Relaxed structures from a DFT study of HCOOH adsorbed on Ru(0001) precovered with 5.9 Cl per nm²

They can include metastable forms and reference structures, such as a clean host or a free molecule. Learned potentials proposed many of the starting structures, and made any amorphous part.

A slab (CCl6H2O2Ru64), relaxed in rev-vdW-DF2 with the first 32 atoms held:
75
Lattice="10.8425 0 0 -5.4212 9.3898 0 0 0 25" pbc="T T F"
Ru 0 1.565 6
Ru 2.711 1.565 6
Ru 5.421 1.565 6
Ru 8.132 1.565 6
Ru -1.355 3.912 6
Ru 1.355 3.912 6
Ru 4.066 3.912 6
Ru 6.777 3.912 6
Ru -2.711 6.26 6
Ru 0 6.26 6
Ru 2.711 6.26 6
Ru 5.421 6.26 6
Ru -4.066 8.607 6
Ru -1.355 8.607 6
Ru 1.355 8.607 6
Ru 4.066 8.607 6
Ru 1.355 0.783 8.138
Ru 4.066 0.783 8.138
Ru 6.777 0.783 8.138
Ru 9.487 0.783 8.138
Ru 0 3.13 8.138
Ru 2.711 3.13 8.138
Ru 5.421 3.13 8.138
Ru 8.132 3.13 8.138
Ru -1.355 5.477 8.138
Ru 1.355 5.477 8.138
Ru 4.066 5.477 8.138
Ru 6.777 5.477 8.138
Ru -2.711 7.825 8.138
Ru 0 7.825 8.138
Ru 2.711 7.825 8.138
Ru 5.421 7.825 8.138
Ru 0.016 1.567 10.281
Ru 2.707 1.555 10.279
Ru 5.424 1.56 10.271
Ru 8.127 1.574 10.268
Ru -1.347 3.905 10.269
Ru 1.353 3.909 10.28
Ru 4.078 3.92 10.267
Ru 6.783 3.911 10.287
Ru -2.716 6.253 10.275
Ru 0.009 6.254 10.27
Ru 2.711 6.253 10.267
Ru 5.431 6.253 10.288
Ru -4.061 8.608 10.277
Ru -1.35 8.61 10.263
Ru 1.357 8.606 10.265
Ru 4.075 8.599 10.265
Ru 4.073 0.799 12.321
Ru 6.794 0.771 12.321
Ru 9.464 0.771 12.289
Ru -0.023 3.133 12.339
Ru 2.726 3.108 12.308
Ru 5.412 3.104 12.319
Ru 8.162 3.143 12.334
Ru -1.345 5.484 12.316
Ru 1.386 5.483 12.336
Ru 4.029 5.495 12.331
Ru -2.676 7.823 12.303
Ru -0.017 7.824 12.315
Ru 2.706 7.839 12.304
Ru 5.436 7.828 12.323
Ru 1.347 0.766 12.358
Ru 6.758 5.456 12.362
Cl 8.096 0.021 14.274
Cl 4.103 2.27 14.271
Cl -1.338 7.193 14.281
Cl -1.32 3.356 14.375
Cl 2.677 5.544 14.394
O 1.244 0.584 14.53
O 5.672 7.963 14.526
Cl 6.504 5.312 14.777
H 5.898 6.971 14.881
C -4.543 8.964 15.13
H -4.375 8.842 16.212

A slab (CCl6H2O2Ru64), relaxed in rev-vdW-DF2 with the first 32 atoms held:
75
Lattice="10.8425 0 0 -5.4212 9.3898 0 0 0 25" pbc="T T F"
Ru 0 1.565 6
Ru 2.711 1.565 6
Ru 5.421 1.565 6
Ru 8.132 1.565 6
Ru -1.355 3.912 6
Ru 1.355 3.912 6
Ru 4.066 3.912 6
Ru 6.777 3.912 6
Ru -2.711 6.26 6
Ru 0 6.26 6
Ru 2.711 6.26 6
Ru 5.421 6.26 6
Ru -4.066 8.607 6
Ru -1.355 8.607 6
Ru 1.355 8.607 6
Ru 4.066 8.607 6
Ru 1.355 0.783 8.138
Ru 4.066 0.783 8.138
Ru 6.777 0.783 8.138
Ru 9.487 0.783 8.138
Ru 0 3.13 8.138
Ru 2.711 3.13 8.138
Ru 5.421 3.13 8.138
Ru 8.132 3.13 8.138
Ru -1.355 5.477 8.138
Ru 1.355 5.477 8.138
Ru 4.066 5.477 8.138
Ru 6.777 5.477 8.138
Ru -2.711 7.825 8.138
Ru 0 7.825 8.138
Ru 2.711 7.825 8.138
Ru 5.421 7.825 8.138
Ru 0.009 1.553 10.291
Ru 2.704 1.552 10.275
Ru 5.433 1.558 10.266
Ru 8.135 1.559 10.268
Ru -1.347 3.896 10.27
Ru 1.359 3.91 10.261
Ru 4.072 3.914 10.261
Ru 6.779 3.913 10.262
Ru -2.718 6.271 10.276
Ru 0.016 6.264 10.277
Ru 2.711 6.255 10.268
Ru 5.427 6.258 10.264
Ru -4.061 8.605 10.305
Ru -1.35 8.601 10.267
Ru 1.355 8.608 10.279
Ru 4.079 8.614 10.265
Ru 4.08 0.801 12.31
Ru 6.813 0.788 12.339
Ru 9.455 0.799 12.335
Ru 0.029 3.15 12.323
Ru 2.735 3.129 12.305
Ru 5.409 3.123 12.307
Ru 8.114 3.151 12.312
Ru 1.347 5.44 12.33
Ru -1.366 5.47 12.288
Ru 4.073 5.489 12.312
Ru 6.787 5.462 12.326
Ru -0.022 7.832 12.335
Ru 2.719 7.799 12.305
Ru 5.4 7.793 12.332
Ru 1.343 0.777 12.382
Ru -2.671 7.837 12.354
Cl 4.128 2.405 14.266
Cl 7.902 4.619 14.306
Cl 4.068 6.933 14.267
Cl 8.13 0.783 14.396
Cl 0.595 4.377 14.376
Cl -1.28 7.835 14.395
O 1.274 1.068 14.519
H -4.15 8.081 14.569
C 1.212 0.335 15.511
O -4.218 8.417 15.518
H 1.155 0.771 16.52

A slab (CCl6H2O2Ru64), relaxed in rev-vdW-DF2 with the first 32 atoms held:
75
Lattice="10.8425 0 0 -5.4212 9.3898 0 0 0 25" pbc="T T F"
Ru 0 1.565 6
Ru 2.711 1.565 6
Ru 5.421 1.565 6
Ru 8.132 1.565 6
Ru -1.355 3.912 6
Ru 1.355 3.912 6
Ru 4.066 3.912 6
Ru 6.777 3.912 6
Ru -2.711 6.26 6
Ru 0 6.26 6
Ru 2.711 6.26 6
Ru 5.421 6.26 6
Ru -4.066 8.607 6
Ru -1.355 8.607 6
Ru 1.355 8.607 6
Ru 4.066 8.607 6
Ru 1.355 0.783 8.138
Ru 4.066 0.783 8.138
Ru 6.777 0.783 8.138
Ru 9.487 0.783 8.138
Ru 0 3.13 8.138
Ru 2.711 3.13 8.138
Ru 5.421 3.13 8.138
Ru 8.132 3.13 8.138
Ru -1.355 5.477 8.138
Ru 1.355 5.477 8.138
Ru 4.066 5.477 8.138
Ru 6.777 5.477 8.138
Ru -2.711 7.825 8.138
Ru 0 7.825 8.138
Ru 2.711 7.825 8.138
Ru 5.421 7.825 8.138
Ru 5.426 1.56 10.249
Ru -2.709 6.259 10.248
Ru 0.014 1.563 10.281
Ru 2.712 1.559 10.293
Ru 8.143 1.561 10.269
Ru -1.345 3.916 10.263
Ru 1.366 3.903 10.281
Ru 4.07 3.909 10.268
Ru 6.769 3.912 10.272
Ru 0.001 6.255 10.266
Ru 2.716 6.256 10.268
Ru 5.426 6.261 10.277
Ru -4.059 8.61 10.289
Ru -1.362 8.619 10.282
Ru 1.359 8.6 10.267
Ru 4.072 8.605 10.269
Ru 4.101 0.797 12.339
Ru 6.765 0.787 12.308
Ru 9.49 0.764 12.323
Ru -0.033 3.138 12.323
Ru 5.428 3.102 12.317
Ru 8.168 3.127 12.303
Ru 2.736 3.16 12.332
Ru 4.065 5.436 12.326
Ru -1.389 5.497 12.311
Ru 1.325 5.505 12.322
Ru 6.788 5.487 12.317
Ru -2.716 7.8 12.335
Ru 0.016 7.801 12.312
Ru 2.727 7.832 12.317
Ru 5.403 7.829 12.326
Ru 1.373 0.792 12.376
Cl 5.526 1.515 14.278
Cl -2.824 6.263 14.281
Cl 4.115 8.48 14.304
Cl -1.381 2.842 14.35
Cl 3.335 4.344 14.394
Cl 0.762 6.801 14.386
O 1.24 1.024 14.515
H -2.212 9.075 14.512
C 1.893 0.642 15.491
O -2.452 9.29 15.472
H 1.585 0.928 16.509

A slab (CCl6H2O2Ru64), relaxed in rev-vdW-DF2 with the first 32 atoms held:
75
Lattice="10.8425 0 0 -5.4212 9.3898 0 0 0 25" pbc="T T F"
Ru 0 1.565 6
Ru 2.711 1.565 6
Ru 5.421 1.565 6
Ru 8.132 1.565 6
Ru -1.355 3.912 6
Ru 1.355 3.912 6
Ru 4.066 3.912 6
Ru 6.777 3.912 6
Ru -2.711 6.26 6
Ru 0 6.26 6
Ru 2.711 6.26 6
Ru 5.421 6.26 6
Ru -4.066 8.607 6
Ru -1.355 8.607 6
Ru 1.355 8.607 6
Ru 4.066 8.607 6
Ru 1.355 0.783 8.138
Ru 4.066 0.783 8.138
Ru 6.777 0.783 8.138
Ru 9.487 0.783 8.138
Ru 0 3.13 8.138
Ru 2.711 3.13 8.138
Ru 5.421 3.13 8.138
Ru 8.132 3.13 8.138
Ru -1.355 5.477 8.138
Ru 1.355 5.477 8.138
Ru 4.066 5.477 8.138
Ru 6.777 5.477 8.138
Ru -2.711 7.825 8.138
Ru 0 7.825 8.138
Ru 2.711 7.825 8.138
Ru 5.421 7.825 8.138
Ru 0.004 1.562 10.264
Ru 2.704 1.575 10.271
Ru 5.438 1.57 10.282
Ru 8.132 1.559 10.276
Ru -1.342 3.918 10.268
Ru 1.361 3.911 10.293
Ru 4.073 3.905 10.269
Ru 6.776 3.91 10.286
Ru -2.708 6.252 10.267
Ru 0.008 6.251 10.29
Ru 2.705 6.251 10.274
Ru 5.433 6.252 10.266
Ru -4.064 8.607 10.262
Ru -1.346 8.59 10.268
Ru 1.357 8.606 10.263
Ru 4.072 8.61 10.265
Ru 6.769 0.745 12.34
Ru 1.367 0.767 12.32
Ru 4.051 0.772 12.286
Ru 9.5 0.796 12.318
Ru -0.015 3.103 12.321
Ru 2.743 3.143 12.338
Ru 5.393 3.137 12.347
Ru 8.142 3.107 12.313
Ru -1.388 5.493 12.334
Ru 4.082 5.493 12.307
Ru 6.811 5.484 12.34
Ru -2.725 7.844 12.31
Ru 0.029 7.843 12.328
Ru 2.733 7.826 12.307
Ru 5.41 7.817 12.31
Ru 1.345 5.464 12.362
Cl -1.274 2.25 14.288
Cl 4.127 7.099 14.275
Cl -2.889 9.336 14.293
Cl 4.071 3.193 14.408
Cl -2.712 5.455 14.398
Cl 0.66 9.014 14.395
O 1.304 5.611 14.522
H 1.16 3.701 15.295
C 1.24 4.79 15.434
O 1.254 5.151 16.707
H 1.326 6.131 16.748

A slab (CCl6H2O2Ru64), relaxed in rev-vdW-DF2 with the first 32 atoms held:
75
Lattice="10.8425 0 0 -5.4212 9.3898 0 0 0 25" pbc="T T F"
Ru 0 1.565 6
Ru 2.711 1.565 6
Ru 5.421 1.565 6
Ru 8.132 1.565 6
Ru -1.355 3.912 6
Ru 1.355 3.912 6
Ru 4.066 3.912 6
Ru 6.777 3.912 6
Ru -2.711 6.26 6
Ru 0 6.26 6
Ru 2.711 6.26 6
Ru 5.421 6.26 6
Ru -4.066 8.607 6
Ru -1.355 8.607 6
Ru 1.355 8.607 6
Ru 4.066 8.607 6
Ru 1.355 0.783 8.138
Ru 4.066 0.783 8.138
Ru 6.777 0.783 8.138
Ru 9.487 0.783 8.138
Ru 0 3.13 8.138
Ru 2.711 3.13 8.138
Ru 5.421 3.13 8.138
Ru 8.132 3.13 8.138
Ru -1.355 5.477 8.138
Ru 1.355 5.477 8.138
Ru 4.066 5.477 8.138
Ru 6.777 5.477 8.138
Ru -2.711 7.825 8.138
Ru 0 7.825 8.138
Ru 2.711 7.825 8.138
Ru 5.421 7.825 8.138
Ru 0.01 1.558 10.276
Ru 2.713 1.56 10.281
Ru 5.426 1.558 10.269
Ru 8.126 1.559 10.266
Ru -1.356 3.906 10.274
Ru 1.358 3.911 10.266
Ru 4.067 3.904 10.269
Ru 6.786 3.915 10.267
Ru -2.707 6.255 10.267
Ru 0.012 6.252 10.269
Ru 2.71 6.269 10.28
Ru 5.428 6.269 10.269
Ru -4.06 8.606 10.281
Ru -1.36 8.61 10.267
Ru 1.372 8.606 10.286
Ru 4.067 8.598 10.285
Ru 1.377 0.759 12.348
Ru 4.094 0.799 12.327
Ru 6.737 0.79 12.335
Ru 9.461 0.808 12.303
Ru 0.01 3.132 12.329
Ru 2.695 3.138 12.321
Ru 5.431 3.145 12.312
Ru 8.142 3.114 12.322
Ru 1.367 5.443 12.328
Ru -1.363 5.492 12.314
Ru 4.091 5.476 12.301
Ru 6.76 5.47 12.318
Ru -2.687 7.797 12.318
Ru -0.009 7.8 12.299
Ru 5.438 7.846 12.332
Ru 2.709 7.817 12.368
Cl 9.234 2.218 14.32
Cl 1.622 4.025 14.324
Cl 5.445 4.775 14.28
Cl -1.419 6.973 14.276
Cl 5.399 0.898 14.383
O 1.309 0.601 14.521
O 5.428 8.165 14.536
Cl 2.679 7.699 14.787
H 4.441 7.917 14.884
C -4.842 9.208 15.126
H -5.05 9.322 16.201
